Computed values

## an isolated pair of neutral Cu and Pb atoms, lowest electronic state found, relative to the separate atoms
scalar-relativistic PBE0 results
remark: not checked against measurements
interaction energy (0.8 Å apart): 508.3 eV
interaction energy (0.9 Å apart): 314.6 eV

## Sr₂ZrO₄ (Ruddlesden-Popper), (001) film coherently strained by +2% in plane, P42/ncm, undistorted RP cell frame with a ≤ b
r2SCAN+rVV10 results
remark: not checked against measurements
lattice constant a: 4.223 Å
lattice constant b: 4.223 Å
lattice constant c: 12.306 Å
volume per formula unit: 109.72 Å³
mean bond angle at the anions that join octahedra: 170.0 degrees

## 1T-HfS2 in P-3m1, interstitial W
DD-RSH-CAM results
remark: this charge state isn't settled
distance from the W atom to its nearest neighbour, S (charge +4): 2.44 Å
distance from the W atom to its nearest neighbour, S (charge +3): 2.48 Å
distance from the W atom to its nearest neighbour, S (charge +2): 2.49 Å
distance from the W atom to its nearest neighbour, S (charge +1): 2.49 Å
distance from the W atom to its nearest neighbour, S (charge 0): 2.49 Å

## 4H-SiC(0001), with one H on each top Si atom, after replacing 3.1 H per nm² by F, reaction H(surface) + 1/2 F2(g) → F(surface) + 1/2 H2(g), 0.98 nm² cell
HSE06//r2SCAN+rVV10 results
remark: r2SCAN+rVV10 missed its lab check on metals; on the hexagonally stacked one of this polytype's two terraces
mean reaction energy (from zero up to this coverage): -4.07 eV

## an extra Sn atom in amorphous Ti42C17N41, relaxed from the largest voids, mean over sites
DFT (r2SCAN) results
remark: not checked against measurements; a learned potential made the glass; the glass settled further at some sites
solution energy (against bulk Sn): 1.28 eV

## isolated neutral Tl–Bi atom pair, ΔE = E_pair − ΣE_atom, lowest electronic state identified
scalar-relativistic LDA results
remark: not checked against measurements
interaction energy (0.45 Å apart): 8580.3 eV
interaction energy (0.5 Å apart): 6024.6 eV
interaction energy (0.6 Å apart): 3235.3 eV
interaction energy (0.7 Å apart): 1866.0 eV
interaction energy (0.8 Å apart): 1117.0 eV
interaction energy (0.9 Å apart): 690.8 eV

## an adlayer of NH2 on Si-terminated tetragonal MoSi2(112), 1.24 nm² cell
rev-vdW-DF2 results
remark: not checked against measurements; the surface itself rearranges; may be far too high, as forms that rebuild the surface were set aside
mean formation energy per adsorbate (16.1 per nm², against NH3(g) and H2(g)): -0.19 eV

## free-standing (111) slab of monoclinic (P21/c) HfO₂ with 3 cation layers, 4 O per face in a 49 Å² surface unit cell, each replaced with 2 F
r2SCAN+rVV10 results
remark: not checked against measurements
mean bond length of F bound to 1 cation (at the surface): 1.90 Å
mean Bader charge of F bound to 1 cation (at the surface): -0.66 e
mean bond length of F bound to 2 cations (at the surface): 2.13 Å
mean Bader charge of F bound to 2 cations (at the surface): -0.73 e
mean bond length of F bound to 3 cations (at the surface): 2.19 Å
mean Bader charge of F bound to 3 cations (at the surface): -0.76 e

## monoclinic gallium oxide, As replacing O, three-coordinate oxygen site adjoining two Ga-centered tetrahedra, defect charge +1
r2SCAN + T-matrix results
remark: not checked against measurements; the defect's scattering is probably a little low; a weak resonance can come from the cell's size
resonant phonon-scattering frequency: 2.0 THz

## bare Ir(111) surface, surface Ir atom (bonded to 9 Ir, and to C of the adsorbate; 0.1 Å above the adsorbate-free surface's top heavy atom) beside intact adsorbed CoCp(CO)2, at a coverage of 0.98/nm²
r2SCAN on r2SCAN+rVV10 geometries results
remark: partly dissociated, with a bond stretched by over 18%; at best metastable, as a reacted form is lower
Bader charge of Ir (ground state): 0.03 e
Bader charge of Ir (with the core hole, counting its charge): -0.13 e

## CH₃CH₂I adsorbate on Cu(111)
optB88-vdW//rev-vdW-DF2 results
remark: the same calculation in rev-vdW-DF2 missed its lab check
adsorption energy (negative if bound): -0.72 eV
formation energy (against CH4(g), HI(g) and H2(g)): 0.48 eV

## reaction Ti(N(CH3)2)4(g) + 2 SiHCl3(g) → TiSi2(s) + 4 CH3NCH2(g) + 6 HCl(g)
RPBE//rev-vdW-DF2 results
remark: this method missed its lab check, putting depositions too far uphill
electronic reaction energy: 8.26 eV
reaction free energy with each gas at 1 bar (200 °C): 2.88 eV
reaction free energy with each gas at 1 bar (300 °C): 1.91 eV
reaction free energy with each gas at 1 bar (400 °C): 0.93 eV